First-principles data

Q: What does RPBE//r2SCAN+rVV10 give for the reaction Hf* + F* + HCl(g) → HfCl* + HF(g) at a top Hf atom (originally bonded to 5 F and 1 O) on amorphous HfO₂ (6.7 F nm⁻²) (1.19 nm² cell) (remark: not checked against measurements; one patch of a glass that a learned potential made; the surface is metastable, as it has a lower form)?
A: The ΔE_rxn for the ligand-uptake step is 0.47 eV.